Calculated properties

[DD-PBE0] 36H-carborundum, -0.75% biaxial strain in the (0001) plane: calculated band gap = 2.7 eV; vs experiment: unstrained SiC (phase not stated): band gap 3.1 eV (polytype with 50% hexagonality)
[rev-vdW-DF2] ZrHfO₆ (Pm, monoclinic): median energy of the optical transitions = 8.671 eV
[SOGGA] NiHf₈ (I4/mmm, tetragonal), on the lattice of Ta8Ni: calculated band gap = 0.0 eV
[r²SCAN] Sc₄CSeS₂ (Imma, orthorhombic), Imma order with 62% unlike pairs: volume = 17 Å³/atom
[LDA] CoMnGe (P6₃/mmc, hexagonal): volume = 11 Å³/atom
[PBEsol] Mg₂GeSiO₆ (Cc, monoclinic), +1.2% uniaxial strain along [001]: energy relative to the unstrained cell = 0.849 meV/atom, uniaxial stress, positive in tension = 2.384 GPa
[PBEsol] BaZnGe2O6 (R-3), on the lattice of SrZnGe2O6: elastic Debye temperature = 440.7 K
[SevenNet-l3i5 (machine-learned potential)] Mo₃W₅ (P4/mmm, tetragonal): volume = 16 Å³/atom